Simulation summary

[DFT-PBEsol] InAu2Sb [R-3m], (11-20) surface, 10.4 Å film (remark: doubtful: the cell's symmetry or starting geometry may have kept it from a lower structure): surface energy = 0.69 J/m2
[DFT-HSE06] In4Ir5Fe(101) slab [P4/mmm, No. 123], slab thickness = 11.9 Å (remark: doubtful: it includes the strain energy of another functional's geometry): surface energy = 2.15 J/m2
[rev-vdW-DF2] CuBaAs(110) slab [I4_1md, No. 109], slab thickness = 6.2 Å (remark: doubtful: it includes the strain energy of another functional's geometry): surface energy = 0.69 J/m2
[DFT-r2SCAN] ordered Hf0.2Ti0.8C(100) slab [C2/m, No. 12], slab thickness = 8.9 Å: surface energy = 4.12 J/m2
[vdW-DF3-opt2] Hf2PSe(11-20) slab [R3m, No. 160], slab thickness = 7.2 Å (remark: doubtful: it includes the strain energy of another functional's geometry): surface energy = 1.52 J/m2
[DFT-r2SCAN] ZnPd5Pt4(110) slab [Pmmm, No. 47], slab thickness = 6.7 Å: surface energy = 1.60 J/m2
[BEEF-vdW] InRh3Mg2(010) slab [Cmmm, No. 65], slab thickness = 13.2 Å (remark: doubtful: it includes the strain energy of another functional's geometry): surface energy = 1.66 J/m2
[DFT (LDA)] GaAu3Mg4(110) slab [P4/mmm, No. 123], slab thickness = 9.3 Å (remark: doubtful: it includes the strain energy of another functional's geometry): surface energy = 1.11 J/m2
[vdW-DF] IrCr(101) slab [P4/mmm, No. 123], slab thickness = 6.4 Å (remark: doubtful: it includes the strain energy of another functional's geometry): surface energy = 2.34 J/m2
[MS0] Sc2SbTe [R3m], (11-20) surface, 6.0 Å film (remark: doubtful: it includes the strain energy of another functional's geometry): surface energy = 0.83 J/m2
[r²SCAN+SOC] La2Pd6P [R-3m], (0001) surface, 11.3 Å film: surface energy = 1.03 J/m2
[MS1] TeO2(010) slab [Ima2, No. 46], slab thickness = 13.1 Å: surface energy = 0.32 J/m2
[r²SCAN+SOC] Zr8La(001) slab [I4/mmm, No. 139], slab thickness = 4.5 Å: surface energy = 1.20 J/m2
[DFT-r2SCAN] AlRh2Mg(110) slab [P4/mmm, No. 123], slab thickness = 4.2 Å: surface energy = 2.03 J/m2
[HISS] AgYSrSTe2(010) slab [Cmcm, No. 63], slab thickness = 21.4 Å (remark: doubtful: it includes the strain energy of another functional's geometry): surface energy = 0.54 J/m2
[DFT (LDA)] HfO2 [C2/m], (010) surface, 11.8 Å film (remark: doubtful: it includes the strain energy of another functional's geometry): surface energy = 1.84 J/m2
[r²SCAN+rVV10] NiTaGe(100) slab [Pnma, No. 62], slab thickness = 9.3 Å: surface energy = 3.13 J/m2
[r²SCAN+rVV10] Al3NiRh2Zr2Hf(010) slab [Amm2, No. 38], slab thickness = 18.2 Å: surface energy = 2.40 J/m2
[WC] NpYSb2(110) slab [P4/mmm, No. 123], slab thickness = 6.1 Å (remark: doubtful: it includes the strain energy of another functional's geometry): surface energy = 0.67 J/m2
[DFT-PBEsol] SnAlO3(11-20) slab [P-31m, No. 162], slab thickness = 5.0 Å: surface energy = 0.94 J/m2
[DFT-r2SCAN] Al2AgTi(100) slab [I-4m2, No. 119], slab thickness = 3.9 Å: surface energy = 1.71 J/m2
[DFT-PBEsol] CaPdBi [Pnma], (100) surface, 7.4 Å film: surface energy = 0.93 J/m2
[DFT-HSE06] Ni2CoVSi5(010) slab [Imm2, No. 44], slab thickness = 7.6 Å (remark: doubtful: it includes the strain energy of another functional's geometry): surface energy = 1.84 J/m2
[WC] Li2O [Pnma], (001) surface, 5.8 Å film (remark: doubtful: it includes the strain energy of another functional's geometry): surface energy = 0.61 J/m2